First-principles data

With GAM, we obtain for AgCuHgS₂Se₂Sn (P1) an excess enthalpy over a mechanical mixture of P1 Cu₂HgSnS₂Se₂ and P1 Ag₂HgSnS₂Se₂ of 7.216 meV per atom.